I-42d AgAlS2(101) on Pm-3m BaSnO3(100)
functional: r2SCAN+rVV10 with HSE06 band edges
VBM of AgAlS2 relative to BaSnO3: 1.42 eV
CBM of AgAlS2 relative to BaSnO3: 2.03 eV

F-43m CuBr(110) on F-43m YPtSb(110)
functional: r2SCAN+rVV10 with HSE06 band edges
VBM of CuBr relative to YPtSb: -0.998 eV
CBM of CuBr relative to YPtSb: 0.547 eV

Li3NbO4(110) (I-43m)/NbFeSb(110) (F-43m) interface
functional: r2SCAN+rVV10 with HSE06 band edges
VBM of Li3NbO4 relative to NbFeSb: -3.62 eV
CBM of Li3NbO4 relative to NbFeSb: 0.609 eV

CaPtO3(011) (Cmcm)/CdZnTe2(001) (P-4m2) [zincblende (100)] interface
functional: r2SCAN+rVV10 with HSE06 band edges
VBM of CaPtO3 relative to CdZnTe2: -1.05 eV
CBM of CaPtO3 relative to CdZnTe2: 0.528 eV